Computed values

| Crystal | System | Method | Remark | Energy of reaction for ligand uptake [eV] |
|---|---|---|---|---|
| fluorinated monoclinic ZrO2(-111), with 18.0 F per nm² | reaction Zr* + F* + HCOOH(g) → Zr(HCOO)* + HF(g) at a top Zr atom (originally bonded to 6 F; already out on the surface, 6.4 Å from its lattice site), in a rebuilt form of the surface, 1.33 nm² cell | RPBE//r²SCAN+rVV10 | not checked against measurements; includes a rearrangement of the surface; the surface has many rebuilt forms, and lower ones may exist; the surface is metastable, as it has a lower form | 1.33 |